dicopper antimonide (C2/m) | r²SCAN+rVV10 | computed band gap with spin-orbit coupling 0.00 eV [measured: Cu2Sb (P4/nmm): band gap = 0 eV (a metal, no gap)]
UPd2P2 (P-3m1) | r²SCAN | computed band gap with spin-orbit coupling 0.00 eV
platinum gold bismuth antimonide Pt7AuBi2Sb2 (I4/mmm) | r²SCAN | computed band gap with spin-orbit coupling 0.00 eV
intermetallic Cs3HgSn4 (Pmmn) | r²SCAN | computed band gap with spin-orbit coupling 0.00 eV
indium tin selenide In3SnSe6 (P2_1/m) | HSE06 | computed band gap with spin-orbit coupling 0.00 eV
intermetallic Nb3Ru2Au (P4/mmm) | r²SCAN | computed band gap with spin-orbit coupling 0.00 eV
intermetallic HfPd4In3 (I4/mmm) | r²SCAN | computed band gap with spin-orbit coupling 0.00 eV
lanthanum scandium palladium antimonide La2ScPd4Sb3 (P-4m2) | HSE06 | computed band gap with spin-orbit coupling 0.00 eV
barium gold germanide Ba3Au2Ge2 (Immm) | r²SCAN | computed band gap with spin-orbit coupling 0.00 eV
C2GeTa3 (P6_3/mmc) | r²SCAN | computed band gap with spin-orbit coupling 0.00 eV
YTa2B6 (P6/mmm) | r²SCAN | computed band gap with spin-orbit coupling 0.00 eV
palladium telluride Pd3Te4 (R-3m) | r²SCAN+rVV10 | computed band gap with spin-orbit coupling 0.00 eV [measured: Pd1.5Te2 (alloy): band gap = 0 eV (a metal, no gap)]